Calculated properties

According to r2SCAN, a Ta_Mo⁰ center in Ta3Mo intermetallic [P-1] (32-atom cell, Ta-rich) has a formation enthalpy of -0.03 eV.
At the MS-B86bl level, an Au_Sn⁰ center (next to 4 Au, 3 Sb and 3 Sn) in Au2InSn2Sb (gold indium tin antimonide) [R3m] (24-atom cell, from the pure elements) (remark: doubtful: it includes the strain energy of another functional's geometry) shows a formation enthalpy of 0.11 eV.
At the HSE06 level, a Si_In center in ordered LiInS0.5Te1.5 [C2] (1 in 8) shows a theoretical max. energy gap near EF of 1.732 eV and a theoretical E_gap (HOMO-LUMO) of 0.000 eV.
According to rVV10, a Sb_Se center (site 2 of 2) in PtSeTe [C2/m] (1 in 12) has a DOS within ~0.4 eV of EF of 0.355 states/eV per atom.
At the r2SCAN level, Pd3S8 [R-3] shows a length of lattice vector a of 8.403 Å and a lattice parameter c of 9.881 Å.
According to PET-OMat-S (machine-learned potential), MgHgZnCdS4 [Cm] has a bulk elastic modulus of 56 GPa.
At the r2SCAN level, Se substituting for Br (2-fold site) in CsBr3 [R-3m] (1 in 24) shows a length of lattice vector a of 6.515 Å, a lattice parameter c of 12.44 Å, an average nearest-neighbor distance at the 2-coordinate dopant site of 2.555 Å and a volumetric strain based on volume per atom of -0.138 %.
According to TM, In2AlSb3 [Pmmn] has a DOS within ~0.4 eV of EF of 0.353 states/eV per atom.
At the HSE06 level, a neutral N interstitial in Sr3VN3 [Cmcm] (28-atom cell, from the pure elements) shows a formation enthalpy of -0.17 eV.
According to r2SCAN, Ag3Au5Ga6 intermetallic [Amm2] has a mass density of 11.66 g/cm^3, a mean distance to the closest neighbouring atom of 2.720 Å, a length of lattice vector a of 4.235 Å, a lattice constant b of 3.983 Å, a lattice parameter c of 29.15 Å and an average nearest-neighbor distance around Ag (CN = 12) of 2.922 Å.
According to PBEsol, a Mn_Ru center in BaRu4Sb12 (barium ruthenium antimonide) [Im-3] (1 in 8) has a DOS within ~0.4 eV of EF of 0.499 states/eV per atom, a spin polarisation near the Fermi level of -9.46 %, a net spin magnetisation per cell of 2.984 μ_B and a largest single-site spin moment (m_max) of 2.853 μ_B.
At the rev-vdW-DF2 level, SnAl2I2Br4 [P1] shows a mixing energy relative to Al2SnI6 and Al2SnBr6 in the R3 structure of 1.590 meV per atom.
At the DD-RSH-CAM level, Cs3RbBr4 [I4/mmm] shows a theoretical max. energy gap near EF of 7.635 eV and a theoretical E_gap (HOMO-LUMO) of 7.635 eV.
At the r2SCAN+rVV10 level, Cu2ZnAl2 intermetallic [Pmmn] shows an atomic volume of 14.3 Å³ per atom.
At the r2SCAN level, Fe2Ni7 intermetallic [P-31m] shows a length of lattice vector a of 4.303 Å and a lattice parameter c of 6.065 Å.
At the HSE06 level, a (110) thin film of MoNi2Zn intermetallic (about 7 Å thick) shows a DOS within ~0.2 eV of EF of 0.421 states/eV per atom.
According to PBEsol+DMFT, BaCaCo2O5 (barium calcium cobalt oxide) [P4/mmm] has a largest lasting magnetic moment of any d shell in the paramagnetic regime of 3.619 μ_B and a largest instantaneous d-shell magnetic moment of 3.663 μ_B.
At the r2SCAN+SOC level, a W_In center in InTe (indium telluride) [Fm-3m] (1 in 16) shows a ΔE_sub of 2.38 eV.
At the LDA level, a neutral Mg vacancy (site 1 of 2) in MgZnSiO4 [C2/m] (28-atom cell) (remark: doubtful: the moment doesn't fit the electron count, so bands are partly filled on this k-mesh) shows a net spin magnetisation per cell of 1.896 μ_B and a largest single-site spin moment (m_max) of 0.234 μ_B.
At the PBEsol level, a Cu_Pd center in PbPdF4 (lead palladium fluoride) [I4/mcm] (1 in 4) shows a net spin magnetisation per cell of 1 μ_B and a largest single-site spin moment (m_max) of 0.682 μ_B.
According to LDA, Cr2Ru4BeSn [P4/mmm] (remark: doubtful) has an atomic volume of 12.8 Å³ per atom.
At the r2SCAN level, a 2D form of Pt3VS4Se4 shows a largest single-site spin moment (m_max) of 1.271 μ_B.
According to r2SCAN, a neutral Al-on-Zr antisite (site 2 of 5) in ScZr12Al3 [P4/mmm] (32-atom cell) has an average nearest-neighbor outward relaxation at the defect site of -0.071 Å and a largest atomic shift in the host crystal of 0.221 Å.
According to LDA, N substituting for O in a sheet of SnO (12.5% N) has a work function φ of 5.22 eV.